{"compound": "CsKSe₆At₂", "space_group": "#146", "method": "PET-MAD-S 1.6 (machine-learned potential)", "mean atomic volume [Å^3/atom]": 48.0}
{"compound": "V₂AlC MAX phase", "space_group": "#194", "system": "uniaxial strain ∥ [11-20]: -3%", "method": "r²SCAN+D3(BJ)-ATM", "mean atomic volume [Å^3/atom]": 11.5}
{"compound": "In4P3As", "space_group": "P3m1", "system": "+0.8% uniaxial strain along [0001]", "method": "hybrid DFT (HSE06)", "mean atomic volume [Å^3/atom]": 26.5}
{"compound": "YSn₃As₄", "space_group": "#221", "method": "DFT (PBEsol)", "mean atomic volume [Å^3/atom]": 23.8}
{"compound": "Sc5GaN6", "space_group": "P2/m", "method": "r²SCAN0", "mean atomic volume [Å^3/atom]": 10.9}
{"compound": "MgBeHg2Te4", "space_group": "I-42m", "method": "DFT (r2SCAN)", "mean atomic volume [Å^3/atom]": 31.3}
{"compound": "Y₂AgF₈", "space_group": "#12", "method": "DFT (PBEsol)", "mean atomic volume [Å^3/atom]": 14.5}
{"compound": "Ba₄O₃", "space_group": "#215", "system": "ε_biax = +2.4% in the (111) plane", "method": "hybrid DFT (HSE06)", "mean atomic volume [Å^3/atom]": 32.4}